Computed values

Within r²SCAN, ErFe3N4 (I-42m, #121) is found to have a ΔH$_{f}$ of -0.52 eV per atom.
Within r²SCAN, a Ba$_{3}$RhNb$_{4}$O$_{15}$(100) slab (P4/mbm) is found to have a specific surface energy of 1.03 J m⁻².